## a 4-layer stack of MoS2 in AbA BcB AbA BcB stacking, sites lettered from the bottom, anions in capitals, doped by two symmetric gates, carriers at 300 K, atoms held fixed
DFT (LDA) results
remark: not checked against measurements
layer-resolved carrier fraction (layer 3 from the bottom, n_e = 1×10¹³ cm⁻²): 0.38
layer-resolved carrier fraction (layer 4 from the bottom, n_e = 1×10¹³ cm⁻²): 0.15
layer-resolved carrier fraction (layer 1 from the bottom, n_e = 3×10¹³ cm⁻²): 0.24
layer-resolved carrier fraction (layer 2 from the bottom, n_e = 3×10¹³ cm⁻²): 0.25
layer-resolved carrier fraction (layer 3 from the bottom, n_e = 3×10¹³ cm⁻²): 0.34
layer-resolved carrier fraction (layer 4 from the bottom, n_e = 3×10¹³ cm⁻²): 0.17